Calculated properties

With HSE06, we obtain for the scandium–iron complex (Sc(Ga)–Fe(Ga)) in alpha-GaN (charge +1, spin 2, about C1 symmetry, nucleus: Ga with 4 N at 1.93 to 2.00 Å, 3.18 Å from the atom with the most spin) a quadrupole coupling eQVzz/h of ⁶⁹Ga of 20.0 MHz, a field-gradient asymmetry η of 0.10, a net spin on the atom (in its Voronoi cell) of 0.012 electrons, a net s spin on the atom (in its PAW sphere) of 0.004 electrons and a net p spin on the atom (in its PAW sphere) of 0.010 electrons.
With HSE06, we obtain for Ti on Ga's site next to a vacancy of Ga in β-Ga2O3 (C2/m) (charge +1, spin 1/2, on the Ga site with 4 O at a mean 1.84 Å and the Ga site with 4 O at a mean 1.84 Å, about C2 symmetry, nucleus: Ga with 6 O at 1.91 to 2.09 Å, 4.48 Å from the atom with the most spin, mean of 2 alike) (remark: the ground state is unsure; may be spin-contaminated) a quadrupole coupling eQVzz/h of ⁶⁹Ga of -14.1 MHz, a field-gradient asymmetry η of 0.50, a net spin on the atom (in its Voronoi cell) of 0.003 electrons, a net s spin on the atom (in its PAW sphere) of 0.002 electrons and a net p spin on the atom (in its PAW sphere) of 0.003 electrons.